DFT results

GeSiN2O (Cm), +3% uniaxial strain along [010]; PBE; conduction-band effective mass 0.45 m₀